Calculated properties

DFT-HSE06 predicts that a lead dopant on a silicon site (PbSi) in O66.67Si33.33 glass (remark: this method failed its lab check; a learned potential made the glass; HSE06 spreads holes too much in silica) has a σ[ε(+1/0)] over sites, level referenced to the VBM of 0.10 eV, a σ[ε(0/-1)] over sites, level referenced to the VBM of 0.25 eV and a σ[ε(-1/-2)] over sites, level referenced to the VBM of 0.27 eV.